Relaxed structures from a DFT study of the aqueous cleavage of the In-O bond of In(OH)2(H2O)-OIn(OH)2(H2O) (a cluster model of In2O3) by HBr; 3 further explicit waters, its parts already together

They can include metastable forms and fragments. Learned potentials proposed many of the starting structures.

The reactants' complex (1 Br, 15 H, 2 In and 10 O atoms, singlet), relaxed in B3LYP-D4 in a continuum of water:
28
pbc="F F F"
O -1.473 -0.084 -1.476
In -1.367 -0.508 0.749
O -3.407 -0.814 1.002
O 1.935 2.093 -1.392
O 0.653 0.284 0.795
In 2.011 -0.14 -0.786
O 4.035 -0.092 -0.492
O 1.84 -2.287 -0.172
O -1.881 1.735 1.088
Br -1.12 3.24 -1.744
O 0.872 -0.633 -2.455
O -0.577 -2.464 0.528
O -1.093 -0.537 3.058
H -1.528 0.886 -1.631
H -3.586 -1.766 1
H 1.014 2.451 -1.475
H 2.387 2.679 -0.762
H 4.376 0.783 -0.732
H 2.394 -2.509 0.593
H 0.647 1.232 1.001
H -1.686 2.287 0.29
H -2.828 1.859 1.264
H 1.035 -0.008 -3.178
H -0.592 -0.344 -1.918
H 0.848 -2.427 0.125
H -1.096 -2.981 -0.106
H -0.178 -0.718 3.333
H -1.633 -1.218 3.494
